DFT results

With rev-vdW-DF2, we obtain for the reaction Cu(dmap)* + H* → Cu* + Hdmap* on Cu(111) (Hdmap: 1-dimethylamino-2-propanol, dmap: 1-dimethylamino-2-propoxide) (remark: the saddle is only one stage's, and another may be higher; DFT didn't follow the whole path) a dTS(Cu-N), breaking bond of 2.08 angstrom, a forming O-H bond distance at the TS of 1.58 angstrom, a modulus of the imaginary harmonic frequency of the transition structure on a rigid slab of 827 cm-1, a net charge on the adsorbate at the saddle point (Bader partitioning) of -0.05 e and a ZPE difference between transition state and initial state of -0.10 eV.

With HSE06, we obtain for Zn_Nb in rhombohedral LiNbO3 (R3c) (remark: the host's gap is unsure) a (+1/+2) defect level above the top of the valence band of 1.63 eV, a (+1/+2) defect level below the bottom of the conduction band of 3.60 eV, a (-3/+1) defect level above the top of the valence band of 1.87 eV and a (-3/+1) defect level below the bottom of the conduction band of 3.36 eV.

Calculations on Zn_Cu in Cu-Al compound CuAl2 (I4/mcm) with r2SCAN yield a relaxation volume V_rel calculated with a supercell of 192 lattice sites of 4.5 Å^3, a separation between the defect atom and its nearest Cu neighbour of 2.38 angstrom and a Q_Bader(Zn), defect atom of -1.50 e.

With HSE06 (partly with r2SCAN force constants) + T-matrix and Boltzmann transport, we obtain for Na_i in cubic BN (1×10²⁰ cm⁻³ of defects in the +1 charge state, neglecting phonon-carrier scattering) (remark: the same calculation in r2SCAN missed its lab check on dopants that give free carriers; the defect's scattering is probably a little low) a relative reduction in κph (300 K) of 62 % and a Δ(1/κ) at 300 K of 1.8 m K/kW.